DFT results

According to LDA, chalcopyrite AgGaTe2 (remark: doubtful: the gap is so narrow that the bands may be inverted) has an electron effective mass m* of 0.03 m0.

According to PBEsol, MgHgGe2P4 (I-4) (uniaxial strain ∥ [001]: -1.2%) has an absorption edge at α = 10 μm⁻¹ of 1.790 eV, a 589 nm reflectivity of 44.83 %, an index of refraction n for 589 nm light of 4.589, a k (589 nm) of 1.426, an index of refraction n for 193 nm light of 1.431 and a k (193 nm) of 2.362.

According to PBEsol, Fe2InSi (P4/mmm) (spins alternating (100) planes) has a net spin moment of 0.00 μB/atom.

At the PBEsol level, TiSi3O8 (Cmmm) shows an average volume per atom of 8.5 Å³/atom.

According to PBEsol, Cu2ZnGeS2Se2 (P1) has an average volume per atom of 19.8 Å³/atom.

At the HSE06 level, RbCuWO4 (I-4) (+3% (001) biaxial strain) shows an average volume per atom of 20.4 Å³/atom.

According to Stillinger-Weber (force field), HgZn3S3Te (R3m) (-0.8% (0001) biaxial strain) has a ΔE vs. the undeformed cell of 0.909 meV atom⁻¹ and an average in-plane stress (tensile positive) of -0.753 GPa.

According to OFR2, Y4AgZn (P4/mmm) has a ΔHf of -0.20 eV/atom.